compound	space group	method	result
Li2PbP2O7	R32	r2SCAN + SOC	valence-band spin-splitting energy 0.00 meV; conduction-band spin splitting 56 meV; CB spin-splitting coefficient α 0.20 eV Å
VCuCs2S4	Fddd, #70	r2SCAN + SOC	valence-band spin-splitting energy 0.00 meV; linear spin-splitting coefficient for holes 0.00 eV Å; conduction-band spin splitting 0.00 meV; CB spin-splitting coefficient α 0.00 eV Å
W2ScKO8	C2/c, #15	r2SCAN + SOC	valence-band spin-splitting energy 0.00 meV; linear spin-splitting coefficient for holes 0.00 eV Å; conduction-band spin splitting 0.00 meV; CB spin-splitting coefficient α 0.00 eV Å
SnK5Sb3	P2_1/c, #14	r2SCAN + SOC	valence-band spin-splitting energy 0.00 meV; linear spin-splitting coefficient for holes 0.00 eV Å; conduction-band spin splitting 0.00 meV; CB spin-splitting coefficient α 0.00 eV Å
ZnNa2Si2O6	Fdd2, #43	r2SCAN + SOC	valence-band spin-splitting energy 16 meV; conduction-band spin splitting 0.00 meV
MgCO3·3H2O	P2_1/c, #14	r2SCAN + SOC	valence-band spin-splitting energy 0.00 meV; linear spin-splitting coefficient for holes 0.00 eV Å; conduction-band spin splitting 0.00 meV; CB spin-splitting coefficient α 0.00 eV Å
C16H15IN2	P-1, #2	r2SCAN + SOC	valence-band spin-splitting energy 0.00 meV; linear spin-splitting coefficient for holes 0.00 eV Å; conduction-band spin splitting 0.00 meV; CB spin-splitting coefficient α 0.00 eV Å
HgC12N6H8Br2	P-1, #2	r2SCAN + SOC	valence-band spin-splitting energy 0.00 meV; linear spin-splitting coefficient for holes 0.00 eV Å; conduction-band spin splitting 0.00 meV; CB spin-splitting coefficient α 0.00 eV Å
C10H12ClN3O	P-1, #2	r2SCAN + SOC	valence-band spin-splitting energy 0.00 meV; linear spin-splitting coefficient for holes 0.00 eV Å; conduction-band spin splitting 0.00 meV; CB spin-splitting coefficient α 0.00 eV Å
Li-exchanged natrolite (Li2Al2Si3O10·2H2O)	-	r2SCAN + SOC	valence-band spin-splitting energy 0.00 meV; conduction-band spin splitting 0.00 meV
K2CaHfSe4	P2/m	r2SCAN + SOC	valence-band spin-splitting energy 0.00 meV; linear spin-splitting coefficient for holes 0.00 eV Å; conduction-band spin splitting 0.00 meV; CB spin-splitting coefficient α 0.00 eV Å
TeSe2	P1, #1	r2SCAN + SOC	valence-band spin-splitting energy 77 meV; conduction-band spin splitting 23 meV
NaKSO4	P3m1, #156	r2SCAN + SOC	valence-band spin-splitting energy 0.00 meV; conduction-band spin splitting 0.00 meV
CuCsS6	P-1, #2	r2SCAN + SOC	valence-band spin-splitting energy 0.00 meV; linear spin-splitting coefficient for holes 0.00 eV Å; conduction-band spin splitting 0.00 meV; CB spin-splitting coefficient α 0.00 eV Å
SnInF3	P2_1/m, #11	r2SCAN + SOC	valence-band spin-splitting energy 0.00 meV; linear spin-splitting coefficient for holes 0.00 eV Å; conduction-band spin splitting 0.00 meV; CB spin-splitting coefficient α 0.00 eV Å
LuCuS2	P3m1	r2SCAN + SOC	valence-band spin-splitting energy 0.00 meV; conduction-band spin splitting 0.00 meV; CB spin-splitting coefficient α 0.10 eV Å
Zn2SrBa2P4	C2/m, #12	r2SCAN + SOC	valence-band spin-splitting energy 0.00 meV; linear spin-splitting coefficient for holes 0.00 eV Å; conduction-band spin splitting 0.00 meV; CB spin-splitting coefficient α 0.00 eV Å
RhBiO3	C2/m, #12	r2SCAN + SOC	valence-band spin-splitting energy 0.00 meV; linear spin-splitting coefficient for holes 0.00 eV Å; conduction-band spin splitting 0.00 meV; CB spin-splitting coefficient α 0.00 eV Å
ZnSe	R3m, #160	r2SCAN + SOC	valence-band spin-splitting energy 0.00 meV; conduction-band spin splitting 0.00 meV
ScCdKCl6	P-31c, #163	r2SCAN + SOC	valence-band spin-splitting energy 0.00 meV; linear spin-splitting coefficient for holes 0.00 eV Å; conduction-band spin splitting 0.00 meV; CB spin-splitting coefficient α 0.00 eV Å
PdK2I2Br2	Pmm2, #25	r2SCAN + SOC	valence-band spin-splitting energy 0.00 meV; conduction-band spin splitting 0.00 meV
HgCaNa2Sb2	Pmc2_1, #26	r2SCAN + SOC	valence-band spin-splitting energy 44 meV; linear spin-splitting coefficient for holes 1.6 eV Å; conduction-band spin splitting 20 meV; CB spin-splitting coefficient α 0.93 eV Å
SnK4Te2Se2	Pnma, #62	r2SCAN + SOC	valence-band spin-splitting energy 0.00 meV; linear spin-splitting coefficient for holes 0.00 eV Å; conduction-band spin splitting 0.00 meV; CB spin-splitting coefficient α 0.00 eV Å
ordered Hg0.5Cd0.5Se	Pmn2_1, #31	r2SCAN + SOC	valence-band spin-splitting energy 0.00 meV; linear spin-splitting coefficient for holes 0.22 eV Å; conduction-band spin splitting 0.00 meV; CB spin-splitting coefficient α 0.41 eV Å